DFT results

[r²SCAN+rVV10] Ge(100)-(2×1), with one SH and one H on each dimer, and every SH on the same side of the row, Cl atom (in ClMoO2; bonded to Mo) of the adsorbed product of the step S-H* + MoO2Cl2 → S-MoO2Cl* + HCl, coverage 0.78 per nm² (remark: the product may have lower forms): Cl–Mo bond length = 2.28 angstrom, height h above the top non-H atom of the adsorbate-free slab = -0.1 angstrom
[r²SCAN+rVV10] p(2×2) asymmetric-dimer reconstruction of clean Si(100), Cl atom (in Cl3Mo; bonded to Mo, and to Si of the surface; one of 2 alike) of reacted MoCl5 (split into Cl3Mo (on Si) and 2 × Cl (on Si)), surface coverage 0.85 nm⁻² (remark: other products may be lower): Cl–Mo bond length = 2.51 angstrom, d(Cl–Si_surf) = 2.25 angstrom, height h above the top non-H atom of the adsorbate-free slab = 1.5 angstrom